Simulation summary

CeYZn2As2O2 (space group P4mm) by r2SCAN meta-GGA -> O-site field-gradient asymmetry parameter 0.07
ZrIrCu2 (space group I4/mmm) by r2SCAN meta-GGA -> magnitude of the Ir quadrupole coupling constant 604 MHz, Ir NQR frequency ν_NQR (highest line) 302 MHz
Sr2Pd3AuZn4 (space group P-4m2) by r2SCAN meta-GGA -> magnitude of the Au quadrupole coupling constant 286 MHz, Au NQR frequency ν_NQR (highest line) 143 MHz
Li2Np2VS6 (space group C2/m) by r²SCAN shifted to the HSE06 gap -> photon energy at which the direct absorption coefficient reaches 10 μm⁻¹ 1.92 eV